Computed values

1. orthorhombic Sc2SbS (space group Pnma, No. 62): the RPA on the rivals' mixture (on r2SCAN's orbitals) energy above the mixture of competing phases (RPA) -22 meV atom⁻¹
2. orthorhombic Sc5AsSe4 (space group Immm, No. 71): the RPA on the rivals' mixture (on r2SCAN's orbitals) energy above the mixture of competing phases (RPA) 18 meV atom⁻¹
3. Ti4SiN3 (space group P63/mmc): the RPA on the rivals' mixture (on r2SCAN's orbitals) energy above the mixture of competing phases (RPA) 17 meV atom⁻¹
4. rhombohedral Hf3TiN4 (space group R-3m, No. 166): the RPA on the rivals' mixture (on r2SCAN's orbitals) energy above the mixture of competing phases (RPA) 28 meV atom⁻¹